When an O atom (in ClMoO2; bonded to Mo) of the adsorbed product of the step O-H* + MoO2Cl2 → O-MoO2Cl* + HCl on (0001) face of wurtzite-structure ZnO after hydroxylation, carrying 5.6 OH bridges per nm² (0.92 nm⁻² coverage) is calculated with r²SCAN ΔSCF on r²SCAN+rVV10 geometries (remark: its lab check passed, but had no case like this; the slab has an unscreened polarization field; the product may have lower forms; less sure, as electrons probably drifted into a level that the hole pulls down), the O 1s final-state shift vs. the substrate line is 0.04 eV.